First-principles data

We ran HSE on N_O near the Al2O3/Al0.25Ga0.75N(0001) interface (4.5 Å deep in a-Al2O3 on N-face Al0.25Ga0.75N (000-1), interface 2, 3 Al neighbours) (remark: one site in one model; this method missed its lab check; includes rebonding) and found that its optical (vertical) defect level for charge +1 → 0, referenced to the valence band edge of Al0.25Ga0.75N is 2.70 eV, its reorganisation energy released in charge state 0 after vertical charge transition from +1 is 1.51 eV and its ΔQ (+1/0) is 4.4 amu^½ Å.
We ran rev-vdW-DF2 on CHCHCCC adsorbed on the Co/Si termination of CoSi2(110) and found that its net Bader charge of the adsorbate is -2.27 e, its adsorption-induced work function change at a coverage of one adsorbate per 1.21 nm² is -0.28 eV and its harmonic ν_max of the adsorbate is 3055 1/cm.